r2SCAN predicts that Hf5Co4Ru (P4/mmm) has a minimum hafnium–cobalt bond distance d_min of 2.75 Å and a minimum hafnium–ruthenium bond distance d_min of 2.78 Å.
r2SCAN gives hexagonal Zr₂PdAs₂ (#194) an unscreened plasma frequency of 2.18 eV, a √⟨v_F²⟩ of 4.91 ×10⁵ m/s, a ρλ of 54.6 ×10⁻¹⁶ Ω m², a min. plasma freq. of 2.17 eV, a ħω_p (max) of 2.19 eV and a product of bulk resistivity and mean free path (ρ_0λ) along the optimal axis of 54.0 ×10⁻¹⁶ Ω m².